Computed values

PBEsol run on H–Si(100)(2×1) with one Si–H bond per dimer atom, band of the wag of BH2 bonded to B (mixed with the wag of H bonded to two B; torsion of BH2 bonded to B; one mode per cell) at the reacting site after the step Si-H* + B2H6 → Si-B2H5* + H2, 1.2 nm² cell (remark: the product may have lower forms) finished: harmonic wavenumber = 867 cm-1
r2SCAN+rVV10 run on MFM capacitor of tetragonal (P4mm) PbZr0.5Ti0.5O3 (001) with its Co-terminated CoAl(001) top and bottom electrodes shorted, 16 cation planes thick, ending in (Zr,Ti)O2 below and PbO above, ordered alloy, CsCl-type CoAl strained to fit the film, abrupt single-domain model, polarized away from the top interface (remark: the same calculation in HSE06 missed its lab check; sensitive to spin; a band edge is near the Fermi level in r2SCAN+rVV10, so carriers may spill into the film) finished: electron barrier (interface that the polarization points away from) = 1.48 eV, electron barrier (interface that the polarization points toward) = 0.15 eV, hole barrier (interface that the polarization points away from) = 1.35 eV, hole barrier (interface that the polarization points toward) = 2.68 eV
PBEsol ΔSCF on r2SCAN+rVV10 geometries run on α-cristobalite SiO2(101) with 4.9 single silanols per nm², C atom (in C4H9Cl2HfO; bonded to 3 H and C; one of 3 alike) of the adsorbed product of the step O-HfCl3* + tBuOH → O-HfCl2(OtBu)* + HCl (earlier: HfCl4 binds at O-H and loses Cl as HCl), coverage 0.61 per nm² (remark: not checked against measurements; the product may have lower forms) finished: core-level C 1s binding-energy shift (relative to C bonded to 3 H and C in gaseous tBuOH) = -0.41 eV
HSE06 run on monoclinic ZrO2 [P21/c], Cl on O's site next to Sc on Zr's site, charge -1, spin 1/2, on the O site with 3 Zr at a mean 2.09 Å, about C1 symmetry, nucleus: Cl with 1 Sc at 2.40 Å, 2 Zr at 2.44 to 2.56 Å and 3 O at 2.69 to 2.74 Å, part of the defect, 2.44 Å from the atom with the most spin (remark: the isotropic part lacks core polarization; in a test radical the isotropic part was over 25% off the all-electron value) finished: principal ³⁵Cl hyperfine value (smallest in size) = -1.42 MHz, principal ³⁵Cl hyperfine value (middle in size) = -2.31 MHz, principal ³⁵Cl hyperfine value (largest in size) = -3.04 MHz
r2SCAN with a full core hole run on indium gallium oxide (amorphous, 2 In per 1 Ga), O atom (neighbours Ga at 1.90 Å (which has 5 O), In at 2.03 Å (4 O), In at 2.04 Å (5 O)), defect-free, quenched sample 1, 1 eV broadening, energy scale calibrated to ZnO's measured peak (remark: such values missed their lab check; a learned potential made the glass) finished: onset of the O K-edge absorption (where the cross-section reaches 0.25 Mb) = 531.84 eV, centroid of the O K-edge absorption (over 528 to 548 eV) = 538.87 eV, peak energy of the O K-edge absorption (1st of 4 peaks) = 533.2 eV, peak energy of the O K-edge absorption (2nd of 4 peaks) = 538.0 eV, peak energy of the O K-edge absorption (3rd of 4 peaks) = 541.5 eV, peak energy of the O K-edge absorption (4th of 4 peaks) = 546.6 eV
HSE06 run on Hf0.5Zr0.5O2/SiO2 on Si(001), Hf atom (bonded to 5 O at 1.91 to 2.21 Å and 1 H at 2.35 Å; bonded to the added H; 2.9 Å into the amorphous Hf0.5Zr0.5O2 from the SiO2/Hf0.5Zr0.5O2 interface nearest the channel's lower face) at interstitial H (charge -1; 4.7 Å into the amorphous Hf0.5Zr0.5O2 from the SiO2/Hf0.5Zr0.5O2 interface nearest the channel's lower face) in a stack (remark: one small model of the interface) finished: intrinsic-atomic-orbital (IAO) charge of Hf (ground state) = 1.58 e
r2SCAN+rVV10 on r2SCAN geometries run on clean Cu(111) + 6.1 O/nm², recoil ejection of CuO from the surface, kick along the outward normal to the group CuO as a whole with ligands that it shared with its neighbours, which has 9 Cu-Cu and 2 O-Cu bonds to the surface and whose Cu lies 1.13 Å below the highest atom, 0.66 nm² cell at 0 K (remark: the same calculation in r2SCAN missed its lab check on differences between elements' cohesive energies) finished: frozen-atom removal energy (to take neutral CuO far away with every atom frozen) = 6.38 eV
r2SCAN+rVV10 run on fluorinated rutile GeO2(110) (5.6 terminal F/nm², 5.6 bridging F/nm²) after replacement of 0.9 O/nm² with 2 F each, 1.07 nm² cell (remark: a rebuilt layer, which a real surface needn't reach; from a provisional projection; sensitive to the slab's thickness) finished: mean ICOHP of the intact back bonds to F, O before the modification (lifted surface Ge bonded to 1 F of the added atoms) = -5.74 eV, mean ICOHP of the intact back bonds to F, O after the modification (lifted surface Ge bonded to 1 F of the added atoms) = -6.21 eV
r2SCAN ΔSCF on r2SCAN+rVV10 geometries run on clean NiSi(010) (Pnma setting, b the shortest axis), surface Si atom (bonded to 4 Ni and Si, and to N of the adsorbate; 0.1 Å above the adsorbate-free surface's top heavy atom; one of 2 alike) beside intact adsorbed ZrCp(NMe2)3, coverage 0.44 per nm² (remark: its lab check passed, but had no case like this; the thin slab distorts; the surface is metastable, as it has a lower form; partly dissociated, with a bond stretched by over 18%) finished: core-level Si 2p3/2 binding energy (from the Fermi level, calibrated to one measured line) = 99.72 eV, core-level Si 2p3/2 binding-energy shift (relative to the substrate's own line) = 0.15 eV, initial-state part of the Si 2p3/2 shift (relative to the substrate's own line) = 0.05 eV, final-state (screening) part of the Si 2p3/2 shift (relative to the substrate's own line) = 0.10 eV
r²SCAN run on interstitial H near the interface of amorphous Y2O3 on amorphous SiO2, 2.0 Å into the amorphous SiO2 from interface 1, bonded to 1 O at charge +1, bonded to 1 Si at charge -1, Fermi level at the VBM of amorphous Y2O3, against H2 molecules (remark: one site in one model; includes a wider rearrangement of the stack; the H stays a proton, with its electrons on the stack's own atoms; not checked against measurements) finished: formation energy (charge 0) = 1.83 eV
PBEsol run on ruthenium at the coincidence interface of iridium (111) with silicon-terminated 3C-SiC(111), one solute atom per 0.77 nm², matched at 4:3 surface cells, rotated by 30°, SiC strained by 1.9% and 1.9% (remark: not checked against measurements; an idealized interface, with no sites tried inside the SiC) finished: segregation energy from a substitutional site in bulk Ir (negative if bound) (most stable site) = 0.00 eV
HSE06 run on diamond-cubic Ge, V_Ge–Li_i, net spin 2 μB at charge -1 and 1 μB at charge -2 (remark: the spin is unsure; less sure for a partly filled level; depends on the cell's size) finished: mass-weighted displacement ΔQ between the charge states (-1/-2) = 1.32 amu^½ Å, largest displacement of an atom between the charge states (-1/-2) = 0.07 Å
r2SCAN+rVV10 run on H-terminated diamond(100)-(2×1), one H per dimer atom, after adsorption of 1.0 HF per nm², 1.01 nm² cell (remark: a rebuilt layer, which a real surface needn't reach) finished: mean Bader charge before the modification (surface C bonded to 1 F of the added atoms) = 0.01 e, mean Bader charge after the modification (surface C bonded to 1 F of the added atoms) = 0.52 e, mean length of the intact back bonds to C before the modification (surface C bonded to 1 F of the added atoms) = 1.566 Å, mean length of the intact back bonds to C after the modification (surface C bonded to 1 F of the added atoms) = 1.566 Å
HSE06 run on defect complex V_O + 2 H near the heterointerface of a monoclinic HfO2(001) film on amorphous SiO2, 6.2 Å into the amorphous SiO2 from interface 1 (remark: one site in one model; the passivant doesn't stay bonded at the defect; includes a wider rearrangement of the stack; an unsure charge correction; this method missed its lab check) finished: transition level above valence band of monoclinic HfO2 (+4/0) = 3.10 eV
rev-vdW-DF2 run on pristine NiAl(110), ordered monolayer of the amine C10H6F17N (R-NH2 → RNH2*, R = 1H,1H,2H,2H-perfluorodecyl), 2.89 molecules per nm², 1 per cell (remark: not checked against measurements) finished: reaction energy per molecule (from the uncoated surface and the gas, negative if favourable) = -1.58 eV, reaction energy per area (from the uncoated surface and the gas, negative if favourable) = -4.6 eV/nm², work function of the uncoated surface = 4.92 eV
RPBE on r2SCAN geometries run on Ru2Al3 [I4/mmm], Mo migration by the vacancy mechanism, on Al's site, paired with a vacancy of Al (remark: the same calculation in r2SCAN missed its lab check) finished: activation energy of diffusion at a fixed vacancy concentration = 0.74 eV
G0W0@ωB97X-D3(BJ)//ωB97X-D3(BJ) run on gaseous AlMe2(SiH3), name: dimethyl(silyl)aluminium (remark: not checked against measurements) finished: binding energy of occupied level 2 (counted from the highest, with levels of like energy grouped) = 10.4 eV, binding energy of occupied level 3 (counted from the highest, with levels of like energy grouped) = 12.2 eV, binding energy of occupied level 4 (counted from the highest, with levels of like energy grouped) = 13.2 eV, binding energy of occupied level 5 (counted from the highest, with levels of like energy grouped) = 13.9 eV, binding energy of occupied level 6 (counted from the highest, with levels of like energy grouped) = 14.1 eV, binding energy of occupied level 7 (counted from the highest, with levels of like energy grouped) = 17.5 eV
PBEsol at r2SCAN's lattice run on 4H-SiC, Mg_Si defect, 4H polytype, charge 0, C3v symmetry, local vibrational mode: the 2nd highest of 3, mostly of atoms other than the defect's Mg, 2-fold degenerate, in a phonon gap (remark: its lab check passed, but had no case like this) finished: harmonic wavenumber (96-site cell, one k-point) = 645 cm-1
ωB97M-V/SMD//B3LYP-D4 run on first transition state (TS1) for breaking the Si-N bond of the Si3N4 model cluster Si(OH)3-NHSiH3 with OH⁻(aq), 2 further explicit waters, etchant at 1 mol/L, associative path; at this point: Si-O forms finished: Si-N Wiberg bond order (bond to the leaving group) = 0.75, intrinsic atomic orbital charge on the central Si = 1.85 e, intrinsic atomic orbital charge on the leaving N = -1.20 e, Si-O Wiberg bond order (forming bond) = 0.20
ωB97M-V//ωB97X-D3(BJ) run on gas-phase dissociation Ru(CO)4(py)⁻ (in loosely held pieces) → Ru(CO)4⁻ + pyridine, py: pyridine (remark: not checked against measurements) finished: dissociation energy at 0 K = 0.33 eV
PBEsol on rescaled r2SCAN geometries run on Mo [Im-3m], cleavage along a (100) plane doped with Ti at Mo sites, 2.52 Ti per nm² or 1 per 4 primitive cells of the plane, neutral cell, cut between atomic planes 1.58 Å apart (remark: the same calculation in r2SCAN missed its lab check; may be of another magnetic state) finished: change in the relaxed work of separation per Ti atom (its segregation energy from the crystal to the new surface, negative if it embrittles) = -0.13 eV, relative change in the relaxed work of separation (from the pure crystal's) = -0.7 %
r²SCAN run on amorphous In-Ga-Zn oxide (In:Ga:Zn = 3:1:1), O atom (bonded to 2 In, 1 Ga and 1 Zn; 3.22 Å from the defect) at interstitial H (charge +1; as a hydroxyl; nearest metals Ga at 2.4 Å, In at 2.6 Å, Ga at 2.6 Å, In at 2.9 Å and In at 2.9 Å) (remark: not checked against measurements; a learned potential made the glass; without the cell's charged background, about 0.2 eV higher per unit of positive charge; with the core hole its sign may differ) finished: initial-state O 1s binding-energy shift (relative to its element's mean in the defect-free film) = -0.34 eV, initial-state O 1s binding-energy shift (relative to the same atom without the defect) = 0.04 eV
HSE06 run on hexagonal La2O3 [P-3m1], Hf on La's site next to a vacancy of O, charge -3, spin 1, on the O site with 4 La at a mean 2.39 Å, about Cs symmetry, nucleus: O with 1 Hf at 2.04 Å and 3 La at 2.43 to 2.61 Å, 2.61 Å from the atom with the most spin (remark: the ground state is unsure) finished: isotropic ¹⁷O hyperfine coupling a = -2.95 MHz, axial ¹⁷O hyperfine coupling b (A∥ = a + 2b) = -1.96 MHz, net spin on the atom (in its Voronoi cell) = 0.095 electrons, net s spin on the atom (in its PAW sphere) = 0.001 electrons, net p spin on the atom (in its PAW sphere) = 0.027 electrons
LDA on r2SCAN+rVV10 geometries run on short-circuited metal-insulator-metal stack (metal: Mo(110), insulator: wurtzite Al0.67Sc0.33N(0001)), 8 cation planes thick, ordered alloy with zigzag chains of the rarer cation, bcc Mo strained to fit the film, abrupt single-domain model, with 1/3 N added for each outermost cation at its top interface, at the top electrode (remark: the same calculation in r2SCAN+rVV10 missed its lab check; an electrode reconstructed; includes any change in the interface's bonding) finished: change in the electron barrier on polarization switching (pointing away from the electrode minus toward it) = -0.36 eV
r2SCAN ΔSCF run on indium gallium oxide (amorphous, 1 In per 1 Ga), Ga atom (with a share of the trapped electrons; neighbours O at 1.93, 1.96 and 2.00 Å; nearest metal In at 2.80 Å; 1.57 Å from the defect) at an O vacancy (charge 0; the missing O was bonded to 3 In and 1 Ga; nearest metals Ga at 1.6 Å, In at 2.1 Å, In at 2.6 Å, In at 2.6 Å and Ga at 3.6 Å) (remark: not checked against measurements; a learned potential made the glass) finished: core-level Ga 2p binding-energy shift (relative to its element's mean in the defect-free film) = -0.09 eV
ωB97M-V//ωB97X-D3(BJ) run on product complex of the gas-phase protolysis MgCp2 + HI → MgCpI + CpH, singlet (remark: not checked against measurements) finished: enthalpy at 298 K relative to the separated reactants = -85.7 kJ/mol
r2SCAN ΔSCF on r2SCAN+rVV10 geometries run on hydroxylated α-Al2O3(0001) termination with 15.3 μ-OH/nm², C atom (in C7H9Ru; bonded to H, 2 C and Ru; one of 4 alike) of the adsorbed product of the step O-H* + Ru(EtCp)2 → O-Ru(EtCp)* + EtCpH, coverage 0.73 per nm² (remark: not checked against measurements; the product may have lower forms) finished: core-level C 1s binding-energy shift (relative to C bonded to H, 2 C and Ru in gaseous Ru(EtCp)2, the lower in binding energy of 2 such) = -1.32 eV, initial-state part of the C 1s shift (relative to C bonded to H, 2 C and Ru in gaseous Ru(EtCp)2, the lower in binding energy of 2 such) = -0.70 eV, final-state (screening) part of the C 1s shift (relative to C bonded to H, 2 C and Ru in gaseous Ru(EtCp)2, the lower in binding energy of 2 such) = -0.62 eV
r²SCAN run on interstitial O near the interface of amorphous Al2O3 on β-Ga2O3(-201), 0.7 Å into the β-Ga2O3 from interface 1, bonded to 3 Ga at charge +1, bonded to 3 Ga at charge -2 (remark: one site in one model; shallow levels aren't counted; the defect moves or rebonds away from this site; its depth differs with its charge) finished: stable charge with the Fermi level at the VBM of β-Ga2O3 = 1 e, stable charge with the Fermi level at the CBM of β-Ga2O3 = -2 e
HISS run on rhombohedral perovskite LaAlO3, vanadium replacing Al, net spin 2 μB at charge 0 and 3 μB at charge -1 (remark: such barriers missed their lab check, and real ones can be far lower) finished: classical capture barrier from the configuration-coordinate curves (electron capture at charge 0) = 0.01 eV, Marcus capture barrier (electron capture at charge 0) = 0.01 eV
r2SCAN+rVV10//rev-vdW-DF2 run on elementary step AlH(CH3)I* → Al(CH3)I* + H* on the Al/Cu-terminated θ-CuAl2(101) surface (remark: this method puts whole depositions too far uphill) finished: reaction energy (each species adsorbed separately) = -0.15 eV
rev-vdW-DF2 run on cluster of 2 Ru atoms on the bare monoclinic WO3(001) surface, lowest form found, unreacted with the surface (remark: the same calculation in r2SCAN+rVV10 missed its lab check; an atom lies within the surface) finished: binding energy per atom against isolated adatoms (positive if bound) = 0.75 eV, energy to detach one atom as an isolated adatom = 1.51 eV, energy per atom relative to the bulk metal = 2.81 eV, binding energy per atom against free atoms (positive if bound) = 4.35 eV
PBEsol (partly with r2SCAN force constants) + T-matrix run on rock-salt MgO, P_O defect, charge -1 (remark: not checked against measurements; the defect's scattering is probably a little low; a charged defect's resonance can depend on the cell's size) finished: lowest resonant phonon-scattering frequency (sharp or broad, from the scattering phase shifts) = 5.7 THz